Simulation summary

As in −4% strained Si(001) in the presence of Al (Δμ = −0.33 eV) by VASP (PBE) → surface energy γ 1.20 J m-2, chemical potential Δμ at clearing -0.403 eV, distance from a phase boundary 0.073 eV, segregation energy E_seg -1.45 eV